First-principles data

| Compound | Space group | Method | Result |
|---|---|---|---|
| Bi2O2(C4O4) | C2/m | r²SCAN+rVV10 | intralayer electron effective mass 2.6 m_0; electron effective mass m_n* (density of states) 6.2 m_0; N_c at 300 K 3.9e+20 per cm³; CB1–CB2 separation 0.02 eV; hole effective mass m_p* 0.73 m_0; hole eff. mass (in-plane) 0.60 m_0 |
| AgZn2F5 | Cmcm | r²SCAN | conduction-band effective mass 0.47 m_0 |
| K4TlI5 | I4/mmm | r²SCAN+rVV10 | cell volume per atom 43 Å^3/atom |
| RbTaTe3 | P6_3/mmc | r²SCAN+rVV10 | Ta quadrupolar coupling magnitude 1127 MHz; Ta NQR frequency ν_NQR (highest line) 242 MHz; V_zz(Te) 13.2 ×10²¹ V/m²; EFG asymmetry parameter η at the Te site 1 |
| CuPdSe2 | Pmna | r²SCAN | heat of formation -0.3 eV per atom |
| SrMg4Pt | Pmma | r²SCAN | single-crystal elastic constant C44 31.4 GPa; single-crystal elastic constant C55 20.5 GPa; single-crystal elastic constant C66 34.3 GPa |
| CsSrHoCl6 | P312 | r²SCAN+rVV10 | distance between the nearest holmium and chlorine atoms 2.63 Å; distance between the nearest strontium and chlorine atoms 2.88 Å; distance between the nearest cesium and chlorine atoms 3.43 Å |
| BaCa4Mg | Pmma | r²SCAN | Mg local moment 0.12 μB |
| Pd4Ag | Immm | r²SCAN + SOC | MAE per unit volume 0.54 MJ/m³; MAE 0.064 meV per magnetic atom; magnetic polarization J (spin only) 0.15 T |
| CsAg3Br6 | P1 | r²SCAN+rVV10 | cell volume per atom 30 Å^3/atom |
| Fe3Ni20B6 | Fm-3m | r²SCAN | heat of formation -0.2 eV per atom |
| Mn2FeGeC | C2/m | r²SCAN | largest on-site spin moment (sphere-integrated) 2.95 μB |
| SrYAgF6 | P-31c | r²SCAN | heat of formation -3.6 eV per atom |
| fergusonite LaNbO4 | - | r²SCAN | number of 2p electrons per oxygen atom in filled states 4.8; DOS-weighted average of E − E_VBM over occupied O 2p states -1.86 eV |
| Cs2MgHf2Te6 | C2/m | r²SCAN+rVV10 | Mg quadrupolar coupling magnitude 1.57 MHz; Mg NQR frequency ν_NQR (highest line) 0.443 MHz; V_zz(Hf) -3.89 ×10²¹ V/m²; EFG asymmetry parameter η at the Hf site 0.17; Hf quadrupolar coupling magnitude 317 MHz; Hf NQR frequency ν_NQR (highest line) 67.8 MHz |
| PdCu6Zn | P-6m2 | r²SCAN | interband imaginary permittivity ε″ at 3 eV 8.1; interband imaginary permittivity ε″ at 5 eV 5.7 |
| MnS6F2 | C2/m | r²SCAN+rVV10 | electron mass parallel to the b-axis 0.61 m_0; [101]-direction electron mass 1.1 m_0; effective electron mass at 21° to the ab-plane normal 2.9 m_0 |
| La2Pt4AgSn3 | P-4m2 | r²SCAN | Drude plasma energy ħΩ_p 4.04 eV; rms Fermi velocity ⟨v_F²⟩^(1/2) 5.20 ×10⁵ m/s; bulk resistivity × electron mean free path 17.1 ×10⁻¹⁶ Ω m²; minimum plasma energy ħω_p 2.70 eV; maximum plasma energy ħω_p 4.56 eV; ρ × λ (best axis) 13.7 ×10⁻¹⁶ Ω m² |
| La2RhIr | P2_1/m | r²SCAN | number of 5d electrons per lanthanum atom in filled states 2.1; centroid of the occupied La 5d PDOS (E_F = 0) -2.23 eV; number of 4f electrons per lanthanum atom in filled states 0.2; centroid of the occupied La 4f PDOS (E_F = 0) -1.62 eV; number of 4d electrons per rhodium atom in filled states 8.4; centroid of the occupied Rh 4d PDOS (E_F = 0) -1.94 eV |
| Y3Zr7Ir4 | C2/m | r²SCAN | electronic density of states N(E_F) with SO coupling 0.83 per eV per atom; atomisation energy per atom including spin-orbit effects 6.12 eV per atom |
| Cm2PN4 | Pnma | r²SCAN | distance between the nearest phosphorus and nitrogen atoms 1.62 Å; Cm–N nearest-neighbor distance 2.27 Å |
| PbGaPuO5 | C2/c | r²SCAN+U | net magnetic moment μ 0.4 Bohr magnetons per atom |
| Mg4IrPtSn2 | P-6m2 | r²SCAN | Drude plasma energy ħΩ_p 4.53 eV; rms Fermi velocity ⟨v_F²⟩^(1/2) 9.77 ×10⁵ m/s; bulk resistivity × electron mean free path 24.3 ×10⁻¹⁶ Ω m²; minimum plasma energy ħω_p 1.05 eV; maximum plasma energy ħω_p 5.49 eV; ρ × λ (best axis) 16.7 ×10⁻¹⁶ Ω m² |
| C18H10Cl2CuN4 | P-1 | r²SCAN+rVV10 | mean atoms-in-molecules (AIM) basin volume for Cu 11.6 Å3; mean atoms-in-molecules (AIM) basin volume for C 9.6 Å3; mean atoms-in-molecules (AIM) basin volume for N 14.4 Å3; mean atoms-in-molecules (AIM) basin volume for H 6.5 Å3; mean atoms-in-molecules (AIM) basin volume for Cl 29.1 Å3 |